DFT results

SnVO5P [P-1]
functional: r2SCAN+U
volume: 12.7 Å³ per atom

IrRhBa2Ge2 [P-4m2]
functional: r2SCAN+rVV10
volume: 28.2 Å³ per atom